Simulation summary

Q: What does DFT (r2SCAN) give for Ni2CoIn3 (Cmmm)?
A: The N(E) within ~0.2 eV of E_F is 0.562 states/eV per atom, the directionally averaged bare plasma frequency is 4.556 eV and the orientation-averaged ρλ product is 13.02 10⁻¹⁶ Ω m².